{"formula": "Zr3Se4Te2", "case": "S substituting for Te in a sheet, 10% S", "xc": "HSE", "height between the outermost atoms [Å]": 3.766, "mean distance from the doped site to its 3 nearest neighbours [Å]": 2.558, "change in area per atom [%]": -0.569}
{"formula": "CdZn2Se3", "case": "neutral Zn-on-Cd antisite in a sheet, 36-atom cell", "xc": "r²SCAN", "height between the outermost atoms [Å]": 3.156, "largest shift of a host atom [Å]": 0.224}
{"formula": "VCdI4", "case": "neutral V-on-I antisite (next to 1 Cd and 2 V) in a sheet, 36-atom cell", "xc": "r²SCAN", "remark": "doubtful: the run may have ended in a false, metastable or unconverged electronic or spin state", "height between the outermost atoms [Å]": 3.595, "mean outward shift of the defect site's first shell of neighbours [Å]": -0.442, "largest shift of a host atom [Å]": 1.410}
{"formula": "Pt₄S₃Se₅", "case": "substitutional Bi on the Pt site (Bi_Pt) (site 4 of 4) in a sheet, 8.33% Bi", "xc": "r²SCAN", "height between the outermost atoms [Å]": 2.988, "mean distance from the doped site to its 6 nearest neighbours [Å]": 2.780, "change in area per atom [%]": 1.211}
{"formula": "GeAs2", "case": "neutral As vacancy (site 4 of 4) in a sheet, 48-atom cell", "xc": "HSE", "height between the outermost atoms [Å]": 5.864, "mean outward shift of the defect site's first shell of neighbours [Å]": -0.519, "largest shift of a host atom [Å]": 0.660}
{"formula": "AlNaP₂Se₆", "case": "neutral Al-site vacancy (V_Al) in a sheet, 40-atom cell", "xc": "r²SCAN", "height between the outermost atoms [Å]": 3.671, "mean outward shift of the defect site's first shell of neighbours [Å]": 0.112, "largest shift of a host atom [Å]": 0.179}
{"formula": "triclinic CuC₄NH₃I", "sg": "P-1", "case": "freestanding sheet, 2 layers", "xc": "HSE06+D3", "height between the outermost atoms [Å]": 12.31, "mean spacing of the layers [Å]": 6.871}
{"formula": "Mo₅Se₈Te₂", "case": "substitutional Sc on the Mo site (Sc_Mo) (site 4 of 5) in a sheet, 10% Sc", "xc": "GGA-PBEsol", "height between the outermost atoms [Å]": 3.834, "mean distance from the doped site to its 6 nearest neighbours [Å]": 2.620, "change in area per atom [%]": 2.730}
{"formula": "Hf4ZrS4Se6", "case": "Sb substituting for Se (site 4 of 6) in a sheet, 8.33% Sb", "xc": "r²SCAN", "height between the outermost atoms [Å]": 3.651, "mean distance from the doped site to its 3 nearest neighbours [Å]": 2.935, "change in area per atom [%]": -0.448}
{"formula": "MoWS₃Se", "case": "substitutional As on the S site (As_S) (site 2 of 3) in a sheet, 5.56% As", "xc": "r²SCAN", "height between the outermost atoms [Å]": 3.492, "mean distance from the doped site to its 3 nearest neighbours [Å]": 2.566, "change in area per atom [%]": 0.332}
{"formula": "YHBrI", "case": "neutral H-site vacancy (V_H) in a sheet, 36-atom cell", "xc": "HSE", "height between the outermost atoms [Å]": 4.031, "mean outward shift of the defect site's first shell of neighbours [Å]": 0.066, "largest shift of a host atom [Å]": 0.066}
{"formula": "SiBiTe₃", "case": "neutral Si-on-Bi antisite (Si_Bi) in a sheet, 30-atom cell", "xc": "r²SCAN", "height between the outermost atoms [Å]": 4.000, "mean outward shift of the defect site's first shell of neighbours [Å]": -0.260, "largest shift of a host atom [Å]": 0.260}
{"formula": "TiHf₂Se₂Te₄", "case": "neutral Ti-on-Te antisite (Ti_Te) (next to 3 Hf) in a sheet, 27-atom cell", "xc": "r²SCAN", "height between the outermost atoms [Å]": 3.779, "mean outward shift of the defect site's first shell of neighbours [Å]": 0.328, "largest shift of a host atom [Å]": 0.387}
{"formula": "Sn4GeS5Se5", "case": "neutral S vacancy (site 1 of 5) in a sheet, 30-atom cell", "xc": "r²SCAN", "height between the outermost atoms [Å]": 3.494, "mean outward shift of the defect site's first shell of neighbours [Å]": 0.180, "largest shift of a host atom [Å]": 0.347}
{"formula": "PdPt₃Se₈", "case": "neutral Pt-on-Pd antisite (Pt_Pd) in a sheet, 48-atom cell", "xc": "HSE", "height between the outermost atoms [Å]": 2.613, "mean outward shift of the defect site's first shell of neighbours [Å]": 0.000, "largest shift of a host atom [Å]": 0.002}
{"formula": "Ge₄SSe₃", "case": "substitutional Te on the Se site (Te_Se) (site 1 of 2) in a sheet, 8.33% Te", "xc": "GGA-PBEsol", "height between the outermost atoms [Å]": 2.932, "mean distance from the doped site to its 5 nearest neighbours [Å]": 2.881, "change in area per atom [%]": 0.913}
{"formula": "tantalum diselenide (TaSe₂)", "case": "neutral Ta-on-Se antisite (Ta_Se) in a sheet, 36-atom cell", "xc": "r²SCAN", "height between the outermost atoms [Å]": 3.817, "mean outward shift of the defect site's first shell of neighbours [Å]": -0.039, "largest shift of a host atom [Å]": 0.270}
{"formula": "TiZrSe₂Te₂", "case": "neutral Ti-on-Te antisite (Ti_Te) in a sheet, 36-atom cell", "xc": "r²SCAN", "height between the outermost atoms [Å]": 3.828, "mean outward shift of the defect site's first shell of neighbours [Å]": 0.445, "largest shift of a host atom [Å]": 0.501}
{"formula": "MoAg₂Br₆", "case": "neutral Mo-on-Ag antisite (Mo_Ag) in a sheet, 36-atom cell", "xc": "r²SCAN", "height between the outermost atoms [Å]": 3.049, "mean outward shift of the defect site's first shell of neighbours [Å]": -0.233, "largest shift of a host atom [Å]": 0.274}
{"formula": "MoWSeTe₃", "case": "neutral W-site vacancy (V_W) in a sheet, 36-atom cell", "xc": "r²SCAN", "height between the outermost atoms [Å]": 3.754, "mean outward shift of the defect site's first shell of neighbours [Å]": -0.102, "largest shift of a host atom [Å]": 0.498}
{"formula": "Bi2S2Se", "case": "neutral Se vacancy in a sheet, 35-atom cell", "xc": "r²SCAN", "height between the outermost atoms [Å]": 6.761, "mean outward shift of the defect site's first shell of neighbours [Å]": -0.106, "largest shift of a host atom [Å]": 0.134}
{"formula": "LiH2N", "case": "neutral H vacancy in a sheet, 48-atom cell", "xc": "r²SCAN", "height between the outermost atoms [Å]": 3.698, "mean outward shift of the defect site's first shell of neighbours [Å]": 0.058, "largest shift of a host atom [Å]": 0.818}
{"formula": "WMoS2Te2", "case": "neutral W vacancy in a sheet, 36-atom cell", "xc": "HSE", "height between the outermost atoms [Å]": 3.509, "mean outward shift of the defect site's first shell of neighbours [Å]": 0.012, "largest shift of a host atom [Å]": 0.260}
{"formula": "ZnRe2O8", "sg": "P-3m1", "case": "sheet, 2 layers", "xc": "r2SCAN+D3(BJ)", "remark": "doubtful: the cell may not be fully relaxed", "height between the outermost atoms [Å]": 13.19, "mean spacing of the layers [Å]": 6.238}